DFT results

O2 adsorbed on Pt(111), with a quarter layer of O in fcc hollows (2×2) (coverage 0.94 per nm², intact) was studied in r²SCAN+rVV10, where its shortest O(adsorbate)-Pt(surface) bond length equals 2.10 angstrom and its largest change in O-O bond length on adsorption equals 0.038 angstrom.